DFT results

NiPdSi2 in #129, without spin polarization by r²SCAN -> G 53 GPa, Young's modulus (Y) 144 GPa